Calculated properties

* Cs2Rb2OBr2 in I4/mmm, neutral Br vacancy, 35-atom cell, from the pure elements: HSE06 hybrid DFT (remark: doubtful: it includes the strain energy of another functional's geometry) formation energy 4.22 eV
* CsLa2O4Rb in P-6m2, neutral Rb-on-Cs antisite, 32 atoms per supercell, pure elements as reference: DFT (PBEsol) formation energy -0.02 eV
* Al4Mg5Zn4 in P-1, neutral Al-on-Zn antisite, 26 atoms per supercell, pure elements as reference: PET-MAD-S 1.6 (machine-learned potential) formation energy 0.43 eV
* VCr2AlB4 in Pmmm, neutral O interstitial, 32-atom cell, from the pure elements: optPBE-vdW (remark: doubtful: it includes the strain energy of another functional's geometry) formation energy -1.49 eV
* BMgO3Rb in P213, neutral Li interstitial, 24 atoms per supercell, pure elements as reference: HSE06 hybrid DFT (remark: doubtful: it includes the strain energy of another functional's geometry) formation energy 1.88 eV
* As6Ga5In2P in R3m, neutral native As interstitial, 42 atoms per supercell, pure elements as reference: r2SCAN meta-GGA formation energy 3.06 eV
* Ta2Pd in Fmmm, neutral Ta-on-Pd antisite, 27-atom cell, Ta-rich: r2SCAN+rVV10+SOC (remark: doubtful: it includes the strain energy of another functional's geometry) formation energy 0.95 eV
* AgIn2SnSr in I4mm, neutral vacant Sr site, 25 atoms per supercell, pure elements as reference: HSE06 hybrid DFT (remark: doubtful: it includes the strain energy of another functional's geometry) formation energy 2.82 eV
* Cd3S5Zn2 in Imm2, neutral vacant Cd site (site 1 of 2), 30 atoms per supercell, pure elements as reference: HSE06 hybrid DFT (remark: doubtful: it includes the strain energy of another functional's geometry) formation energy 5.25 eV
* PtS6SnZr in Cm, neutral vacant Zr site, 36 atoms per supercell, pure elements as reference: rVV10 formation energy 7.30 eV
* Al2N8Sn3Zn3 in P-4, neutral vacant Sn site (site 2 of 2), 32 atoms per supercell, pure elements as reference: DFT-LDA (remark: doubtful: it includes the strain energy of another functional's geometry) formation energy 7.23 eV
* SrLaGe4 in I-4m2, neutral Sr vacancy, 30-atom cell, from the pure elements: r2SCAN+SOC (remark: doubtful: it includes the strain energy of another functional's geometry) formation energy 3.01 eV